Simulation summary

Formula	Case	Method	Remark	Result
Si2Cl6* dissociation to SiCl2SiCl3* + Cl* over F-precovered (13.2 nm⁻²), Si-terminated C54-TiSi2(111)	supercell area of 1.36 nm²	optB88-vdW//rev-vdW-DF2	the same calculation in rev-vdW-DF2 missed its lab check on clean surfaces' barriers; the layer has a lower arrangement that the search missed; the surface itself rearranges; counts from the reactant's rearranged layer; the top may be too high, as its layer is in a higher form than the reactant's; the search may have missed a lower arrangement of the layer; may include a further rebuilding of the surface; the layer is metastable; the barrier may be too low, as DFT didn't follow the whole path	ETS − E(gas-phase reactant) 0.58 eV
rock-salt AlN co-doped with 2.08 at.% Li and 4.17 at.% Si (cation basis)	stress-free, Al45Si2LiN48 SQS supercell, one configuration	DFT-LDA	not checked against measurements	cell length a 4.007 angstrom
c-boron nitride	C_B-O_N complex, energetically preferred configuration in each charge state	HSE06 hybrid DFT	not checked against measurements	relaxation volume in charge state +1 with the Fermi level at the valence band maximum 1.2 Å³; charge-state +1 relaxation volume, Fermi level pinned to the conduction band edge 1.7 Å³; gradient of formation energy against tensile biaxial strain, (001) plane, charge +1, p-type limit (EF at VBM) -46 meV/%; minimum ∂E_form/∂ε over orientations, uniaxial tension along [110] with lateral relaxation, charge state +1, Fermi level at Ev -102 meV/%; max. dE_f/dε over orientations (uniaxial stress ∥ [110], tensile ε > 0, q = +1, EF = E_VBM) 55 meV/%
Nb migration along the fcc Rh Σ11 (113)[1-10] symmetric tilt GB	-	RPBE	the same calculation in r2SCAN missed its lab check	relative stability of substitutional Nb (energy above the lowest-energy Nb state there) 0.00 eV; E(Nb_Rh + V_Rh pair) − E(most stable Nb state there) 1.30 eV
α-Ga2O3 (R-3c) with W on 3.12% of the Ga sites (1.3×10²¹ cm⁻³)	periodic array of neutral dopants, at the undoped r2SCAN lattice, site symmetry 3, no spin-orbit coupling	LAK on r2SCAN geometries	not checked against measurements	mean energy of the minority-spin W d level in the conduction band above the valence band edge 6.76 eV; E − EV at the bottom of the minority-spin W d conduction-band level 6.65 eV; E_top(W d, minority spin, in CB) − E_VBM 6.89 eV; electron filling of the minority-spin tungsten d level within the conduction band 0.0 %; W weight of the minority-spin W d level in the CB 61 %
amorphous form of AlOF	ligand transfer F* + Zn(C2H5)2 → C2H5* + ZnF(C2H5), which hands C2H5 to a top Al atom (originally bonded to 4 F and 2 O), 1.39 nm² supercell	r2SCAN+rVV10	one site of one small amorphous model; the starting site has a lower form	atomic charge of the reacting F atom at the transition state from Bader analysis -0.90 e; atomic charge of the reacting Zn atom at the transition state from Bader analysis 1.08 e; atomic charge of the reacting C atom at the transition state from Bader analysis -0.72 e
the reaction NH3* → NH2* + H* on Ir(111) precovered with 1.2 (Cp) per nm²	1.61 nm² cell	harmonic transition-state theory on RPBE//rev-vdW-DF2	any barrier to entering the layer is left out	log10 of the reactive uptake coefficient at 300 °C, excluding site blocking by the layer -9.1
interstitial O in amorphous InGaZnO4 of low density (5.53 g/cm³)	at a site where it rests at charge 0 as a peroxide ion, with O bonded to Zn at 1.96 Å, In at 2.13 Å, and O bonded to In at 2.18 Å, In at 2.24 Å, In at 2.33 Å	HSE06 (relaxed in HSE06)	a learned potential made the glass; not checked against measurements, and a related check on crystals missed; one site in one model; includes a lasting rearrangement of the glass	effective two-electron correlation energy (U_eff) -0.88 eV